DFT results

Formula & System & Functional & ⁶⁹Ga quadrupole coupling constant [MHz] & Asymmetry of the EFG tensor & ∫(ρ↑ − ρ↓) dV over the atom's Voronoi cell [electrons] & s-orbital spin population in the atom's PAW sphere [electrons] & p-projected spin magnetization within the atom's PAW sphere [electrons] & Integrated d spin density inside the atomic PAW sphere [electrons] \\
\hline
gallium nitride & pair made of a substitutional Ca impurity at the Ga site and a substitutional Fe impurity at the Ga site (CaGa–FeGa), charge -1, spin 5/2, about Cs symmetry, nucleus: Ga with 4 N at 1.95 to 1.96 Å, 3.16 Å from the atom with the most spin & HSE06 & 1.28 & 0.07 & 0.007 & 0.002 & 0.003 & 0.003 \\